With r2SCAN, we obtain for the In2F3(010) surface [C2/m] (6.5 Å thick layer) an IP of 5.31 eV.
With vdW-DF-cx, we obtain for the Ag2B2SSe3(100) surface [C2] (9.0 Å thick layer) an IP of 5.55 eV.
With HISS, we obtain for the SrSn5Te6(010) surface [C2/m] (20.2 Å thick layer) an IP of 5.11 eV.
With HSE06, we obtain for the (11-20) surface of MgZn3SSe3 [P3m1] (6.0 Å film) an IP of 6.63 eV.
With rMS-RPBEl, we obtain for the MgBiS2Br(100) surface [C2/m] (12.6 Å thick layer) an IP of 5.30 eV.
Calculations on the CaC4O4(110) surface [I41/amd] (9.7 Å thick layer) with HISS yield an IP of 8.54 eV.
Calculations on the (010) surface of In2Al3P3As2 [Imm2] (8.1 Å film) with r2SCAN+D3(BJ)-ATM yield an IP of 5.35 eV.
With PBEsol, we obtain for the Gd2ZrO5(001) surface [Cmcm] (5.4 Å thick layer) an IP of 3.90 eV.
Calculations on the CdZn2STe2(100) surface [I-4m2] (8.4 Å thick layer) with HSE06 yield an IP of 5.65 eV.
Calculations on the NaAsS2(001) surface [C2/c] (8.2 Å thick layer) with HSE06 yield an IP of 5.42 eV.
With r2SCAN+rVV10, we obtain for an atomically thin sheet of Hf3Zr2S5Se5 [Cm] (1 ML) an IP of 6.14 eV.
With HSE12, we obtain for an atomically thin sheet of GeBi2Se4 [R-3m] (2 ML) an IP of 5.92 eV.
With HSE06, we obtain for the FrKI2(10-10) surface [R-3m] (12.0 Å thick layer) an IP of 5.14 eV.
Calculations on the CsCaMnCl6(100) surface [C2] (10.4 Å thick layer) with PBEsol yield an IP of 6.29 eV.
Calculations on an atomically thin sheet of YHBrI with PBEsol (remark: doubtful) yield an IP of 6.04 eV.
Calculations on the (010) surface of Mg6S5Se [C2/m] (16.6 Å film) with HSE06 yield an IP of 5.60 eV.
Calculations on Se-site S (S_{Se}) in a sheet of SbSeCl (1/10 substitution) with HSE06 yield an IP of 6.44 eV.
Calculations on an atomically thin sheet of Mo2S3Te [P2/m] (2 ML) with r2SCAN+D3(BJ)+SOC yield an IP of 4.56 eV.
With r2SCAN, we obtain for the Mg2CdHgTe4(11-20) surface [P3m1] (11.4 Å thick layer) an IP of 5.57 eV.
Calculations on an atomically thin sheet of GaTeSiAs [P3m1] (4 ML) with GAM (remark: doubtful) yield an IP of 5.15 eV.
Calculations on a (10-11) film of Rb2HfCl6 (about 12 Å thick ({111} on the underlying cubic axes)) with r2SCAN yield an IP of 7.25 eV.
Calculations on the (010) surface of Cu2ZnSiSSe3 [Cm] (15.4 Å film) with r2SCAN yield an IP of 5.46 eV.
With HSE06, we obtain for a (100) film of Na4InBr5 (about 14 Å thick ({310} on the underlying cubic axes)) an IP of 4.42 eV.
With HSE06, we obtain for the LiVSe2(11-20) surface [R3m] (10.1 Å thick layer) an IP of 5.29 eV.